Calculated properties

tetragonal (P42/nmc) ZrO2 doped with 6.25 at.% Ge (cation basis), Zr30Ge2O64 SQS supercell, one configuration, matched to the polar phase's (001) plane at -2% biaxial strain, own lowest-energy orientation by r2SCAN+rVV10 -> Z*(Ge), mean 3.91 e, Z*(Zr), mean 5.44 e, Z*(O), mean -2.67 e
β-Si3N4(0001) (6.0 NH2 nm⁻², 6.0 NH nm⁻²) covered with 4.0 nm⁻² of adsorbed HCl, removal of one surface atom as SiCl4(g), periodic surface cell, 1.50 nm² in area by r2SCAN+rVV10 (remark: not checked against measurements; an upper bound) -> removal energy at the easiest site found, with any ligands taken from the surface 4.40 eV